| formula | space group | case | theory | result | experiment |
|---|---|---|---|---|---|
| SeO2 | P4_2/mbc, no. 135 | - | DFT (r2SCAN) | formation energy -0.70 eV per atom | formation enthalpy = -225.4 kJ/mol, or -0.7787 eV/atom (tetragonal, 298.15 K) |
| Ta8MoGa2Ge | Cccm, no. 66 | (331)-oriented surface | DFT (r2SCAN) | surface energy 2.13 J/m² | - |
| Ba2Sn3O8 | C2/m, no. 12 | - | Boltzmann equation in r²SCAN | share of the lattice thermal conductivity that is tunnelling between modes at 300 K by the Boltzmann equation in r2SCAN 3.40 %; ratio of the lattice thermal conductivity in r2SCAN at 300 K in the best direction to that in the worst 1.6; lattice thermal conductivity in r2SCAN at 300 K in the worst direction 5.12 W/(m K); mean width of the phonons, as a share of their frequency, in r2SCAN at 300 K 1.7 %; mean lattice thermal conductivity at 300 K by the Boltzmann equation in r2SCAN 6.56 W/(m K) | - |
| Sc3B3N | P-3m1, no. 164 | spin-paired calculation | DFT (r2SCAN) | formation energy -1.17 eV per atom | - |
| NaC6 | P2/m | spin-orbit: if heavy | anisotropic Eliashberg theory in r²SCAN | superconducting temperature by anisotropic Eliashberg theory in r2SCAN, with any correction for spin-orbit coupling 40.6 K | - |
| MnBeB3 | Pmn2_1, no. 31 | (110)-oriented surface, spin-paired calculation | DFT (r2SCAN) | surface energy 2.48 J/m² | - |
| Na4Li2GeSbS2 | P1, no. 1 | - | vdW-DF3-opt2 | magnetic moment 0.00 μB per atom | - |
| PtTe | R-3m, no. 166 | (0001)-oriented surface | r²SCAN+rVV10 | surface energy 0.32 J/m² | - |
| Ca2(O2)F2 | C2/m, no. 12 | - | r²SCAN+rVV10 | theoretical band gap 2.67 eV | - |
| Cu2MgSnSe4 | I-4 | - | Boltzmann equation in r²SCAN | share of the lattice thermal conductivity that is tunnelling between modes at 300 K by the Boltzmann equation in r2SCAN 2.05 %; ratio of the best direction's lattice thermal conductivity to the worst's at 300 K by the Boltzmann equation in r2SCAN 1.05; lattice thermal conductivity in its worst direction at 300 K by the Boltzmann equation in r2SCAN 4.47 W/(m K); mean width of the phonons, as a share of their frequency, in r2SCAN at 300 K 2.3 %; mean lattice thermal conductivity at 300 K by the Boltzmann equation in r2SCAN 4.55 W/(m K) | - |
| Cd4Te3I2 | I-4m2, no. 119 | gap: HSE06, wavelength: 193, period: 100, width: 30, height: 150 | r²SCAN with the gap of HSE06, with independent particles | film's refractive index n at 193 nm 1.96; film's extinction coefficient k at 193 nm 1.59 | - |
| Zr2CH2 | P-3m1 | (0001) surface | DFT (r2SCAN) | surface energy 1.16 J/m² | - |
| K2InGaSn4 | P212121 | - | r²SCAN+rVV10 | volume 30.1 Å³ per atom | - |
| Zr3Zn4Al5 | Pmmm, no. 47 | - | DFT (r2SCAN) | magnetic moment 0.00 μB per atom | - |
| ordered Hg0.5Zn0.5Sb | P2_1/c, no. 14 | - | DFT (r2SCAN) | magnetic moment 0.00 μB per atom | - |
| BeNbTe | Cmcm, no. 63 | - | PBEsol with the coupling to phonons | Sommerfeld coefficient γ 11.24 mJ/(mol K²) | - |